Calculated properties

HSE06 gives Ca2TiS4 [Pbam] (carriers: electrons) a minimum eigenvalue of the electron effective mass tensor at the HSE06 level of 0.37 mₑ, a HSE06 electron effective mass along the heaviest direction of 14.61 mₑ, an assured DOS mass md* for electrons from HSE06 of 1.94 mₑ, an n-type Fermi surface complexity factor Nv*K* from HSE06 of 2.9, an assured HSE06 conduction-band complexity factor of 2.9 and a smallest HSE06-calculated vertical energy difference between the electron band and the next band near the CB edge of 0.00 eV.
HSE06 predicts that SiP [R-3c, rhombohedral] (carriers: electrons) has a minimum eigenvalue of the electron effective mass tensor at the HSE06 level of 0.24 mₑ, an assured DOS mass md* for electrons from HSE06 of 3.58 mₑ, an n-type Fermi surface complexity factor Nv*K* from HSE06 of 30.4, an assured HSE06 conduction-band complexity factor of 30.4, a smallest HSE06-calculated vertical energy difference between the electron band and the next band near the CB edge of 0.00 eV and a minimum vertical separation between the two lowest conduction bands near the CBM (HSE06, up to 5 eV) of 0.00 eV.
HSE06 predicts that ThZrSe6 [Pm, monoclinic] (carriers: electrons) has a minimum eigenvalue of the electron effective mass tensor at the HSE06 level of 0.15 mₑ, a HSE06 electron effective mass along the heaviest direction of 3.67 mₑ, an assured DOS mass md* for electrons from HSE06 of 0.92 mₑ, an n-type Fermi surface complexity factor Nv*K* from HSE06 of 3.4, an assured HSE06 conduction-band complexity factor of 3.4 and a smallest HSE06-calculated vertical energy difference between the electron band and the next band near the CB edge of 0.26 eV.
HSE06 gives ScSbSe2S [Pnma, orthorhombic] (carriers: electrons) a minimum eigenvalue of the electron effective mass tensor at the HSE06 level of 0.44 mₑ, a HSE06 electron effective mass along the heaviest direction of 3.24 mₑ, an assured DOS mass md* for electrons from HSE06 of 1.36 mₑ, an n-type Fermi surface complexity factor Nv*K* from HSE06 of 2, an assured HSE06 conduction-band complexity factor of 2 and a smallest HSE06-calculated vertical energy difference between the electron band and the next band near the CB edge of 0.00 eV.